1. LiTiRuGe (F$\bar{4}$3m): GGA-PBEsol computed band gap E$_g$ 0.00 eV
2. YCuS$_2$ (P3m1): DD-r²SCANH with spin-orbit coupling computed band gap E$_g$ 2.39 eV
3. dilithium tetraborate (P$\bar{1}$): r²SCAN+rVV10 computed band gap E$_g$ 6.08 eV; vs experimental value: Li2B4O7 (I41cd): optical gap 7.3 eV (absorption edge)
4. SrGeN (P4/nmm): r²SCAN computed band gap E$_g$ 0.00 eV